a parallel bilayer of GaS sliding from AbbA BccB to AbbA CaaC stacking, under a vertical pressure of 1 GPa, sites lettered from the bottom, anions in capitals | DFT-LDA (remark: not checked against measurements) | monolayer 2D elastic constant C11 94.0 N/m | monolayer 2D elastic constant C12 22.5 N/m